When orthorhombic Ta₆NbRu₅ (Immm, #71) is calculated with r2SCAN, the electronic density of states at the Fermi level N(E_F) is 0.69 per eV per atom.

We ran r2SCAN on tetragonal Y₂Cu₂O₂TeSe (P4mm, #99) and found that its cell volume per atom is 17.5 Å^3/atom.

When rhombohedral SrNiCuGe (R3m, #160) is calculated with r2SCAN, the 3d-projected electron count per Ni site in the occupied bands is 9.0, the barycentre of the filled part of the Ni 3d band referenced to the Fermi energy is -1.74 eV, the 3d-projected electron count per Cu site in the occupied bands is 9.8, the barycentre of the filled part of the Cu 3d band referenced to the Fermi energy is -3.43 eV, the 4s-projected electron count per Ge site in the occupied bands is 1.5 and the barycentre of the filled part of the Ge 4s band referenced to the Fermi energy is -9.29 eV.

We ran r2SCAN+rVV10 on orthorhombic Sb₇O₆F₉ (Aem2, #39) and found that its average Bader charge of Sb is 2.10 e, its average Bader charge of O is -1.29 e and its average Bader charge of F is -0.77 e.